Simulation summary

PBEsol gives orthorhombic Al$_5$PAs$_2$Sb$_2$ [Imm2, #44] a directionally averaged hole effective mass (harmonic mean) of 0.222 mₑ, an isotropic shear modulus μ (Hill approximation) of 35.22 GPa, an aggregate Young's modulus Y (VRH) of 89.71 GPa, a Poisson's ratio (Voigt–Reuss–Hill average) of 0.273 and a Vickers hardness predicted by an empirical model of 5.319 GPa.